Computed values

Formula & Symmetry & System & Functional & Remark & Seebeck coefficient S at T = 900 K and doping concentration 1e+18 cm⁻³ [uV/K] & Seebeck coefficient S at T = 900 K and doping concentration 1e+19 cm⁻³ [uV/K] & Seebeck coefficient S at T = 900 K and doping concentration 1e+20 cm⁻³ [uV/K] & Seebeck coefficient S at T = 900 K and doping concentration 1e+21 cm⁻³ [uV/K] \\
\hline
LiKTe & P4/nmm & holes & HSE06 + SOC & - & 687 & 489 & 295 & 135 \\
W2SeS3 & Pm & electrons & r2SCAN + SOC & The undoped crystal's own electrons and holes change the coefficient by 10 μV/K or more up to 10¹⁸ per cm³ at 900 K, and the second set's often at heavier doping and lower temperature too. Those values hang on the gap, and on giving electrons and holes the same relaxation time. r2SCAN usually makes a gap too narrow. HSE06 gives these bands a gap of 1.39 eV & -658 & -513 & -322 & -162 \\
NaVO2F2 & P21 & electrons & r2SCAN + SOC & - & -837 & -638 & -440 & -238 \\
NbGaO$_4$ & P2/c & holes & r2SCAN + SOC & - & 878 & 680 & 481 & 284 \\